Computed values

Crystal  Symmetry  Case  Functional  Remark  Result
CH3CO on the (211) surface of iridium  -  -  rev-vdW-DF2  -  net Bader charge on the adsorbate -0.25 e; work function change on adsorption (one adsorbate per 1.09 nm²) -0.43 eV; highest harmonic wavenumber of the adsorbate 3038 cm-1
tetragonal Hf4NiP  P4/mcc  r2SCAN lattice parameters and atomic positions  PBEsol + Boltzmann transport with a constant mean free path  the same calculation in r2SCAN missed its lab check; a component's sign depends on the scattering that is assumed  ordinary weak-field Hall coefficient at 295 K (negative if electron-like) (field along a) 2.12 ×10⁻¹⁰ m³/C; ordinary weak-field Hall coefficient at 295 K (negative if electron-like) (field along c) -0.408 ×10⁻¹⁰ m³/C; ordinary weak-field Hall coefficient at 295 K (negative if electron-like) (averaged over directions) 1.27 ×10⁻¹⁰ m³/C